Computed values

MACE-MPA-0 (machine-learned potential) predicts that copper scandium oxide (space group P6_3/mmc) (same cell size and shape as CuInO2) has a bulk elastic modulus of 85 GPa.
HSE06@PBE predicts that HfO6Pb2Sn (space group R3m) (uniaxial strain ∥ [11-20]: -4.5%, transverse dimensions constant) has a calculated energy gap of 3.97 eV.
PET-OMat-S (machine-learned potential) predicts that ordered In0.5Sc0.5N (space group C2/m) has a shear modulus (VRH average) of 104.2 GPa, a modulus of elasticity (Hill average) of 261.6 GPa, a VRH Poisson's ratio of 0.255, a speed of sound (longitudinal, polycrystalline) of 7.068 km/s, a speed of sound (shear waves, polycrystal) of 4.055 km/s and a ΘD (elastic) of 581.0 K.
PBEsol gives wurtzite MgSe (space group P63mc) a shear modulus (VRH average) of 14.45 GPa, a modulus of elasticity (Hill average) of 39.39 GPa, an elastic stiffness constant C11 of 69.15 GPa, an elastic stiffness constant C12 of 41.16 GPa and an elastic stiffness constant C13 of 35.81 GPa.
PBEsol gives Cr3O6Ti (space group R3) (uniaxial [1-100] strain of +2%) a mean transverse strain ε_trans of -0.693 %.
HSE06@PBE gives barium indium tantalate (space group P4/mmm) a calculated minimum vertical band gap of 3.862 eV.
LDA gives ordered CoNiSn0.5Si3.5 (space group Fmm2) (same cell size and shape as Co2Ni2Si7Ge) an electronic DOS in a window of about ±0.4 eV centered on the Fermi energy of 0.210 states/eV per atom.
EAM (force field) gives AgAlCu2 (space group P-3m1) a V/N of 14.6 A^3/atom.
PBEsol gives PtRhW6 (space group P4/mmm) an electronic DOS in a window of about ±0.2 eV centered on the Fermi energy of 0.872 states/eV per atom.
LDA gives SnGeSSe (space group R3m) a formation enthalpy of -0.35 eV per atom.
Measurements on ClLiO3 (phase not stated) find a formation enthalpy of -87.36 kcal/mol. PBEsol predicts that ClLiO3 (space group P2_1/m) has a formation enthalpy of -0.75 eV per atom.
PBEsol gives NbSi4W (space group Amm2) a V/N of 14.1 A^3/atom.
HSE06 gives PdS3SeW (space group P3m1) (remark: doubtful: the step to a band edge, which was taken from another method's bands, may not hold here) a calculated energy gap of 0.00 eV.
r2SCAN+rVV10 gives C2ScV (space group R-3m) (+0.75% (0001) biaxial strain) an electronic DOS in a window of about ±0.2 eV centered on the Fermi energy of 0.194 states/eV per atom and an average vF of 4.420 10⁵ m/s.
PBE predicts that CuMgO2 (space group Pmn2_1) (remark: doubtful) has a V/N of 12.2 A^3/atom.
PBEsol predicts that CeO6Th2 (space group Immm) (uniaxial [001] strain of -1.6%) has a strain energy per atom of 2.524 meV/atom and a longitudinal stress in uniaxial tension (+) or compression (−) of -3.629 GPa.